First-principles data

Crystal	Symmetry	Theory	Remark	Formation energy [eV/atom]
KCaSb	P63/mmc	r2SCAN meta-GGA	-	-0.92
K2Cs2SSe	P4mm, no. 99	HSE06 hybrid DFT	-	-1.00
LaTaTe4	Cmc21	MACE-MPA-0 (machine-learned potential)	-	-0.70
V5Ru	Cmmm, no. 65	SevenNet-0 (machine-learned potential)	doubtful: it relaxed to a cell whose proportions differ from the given one's by over 8%	-0.19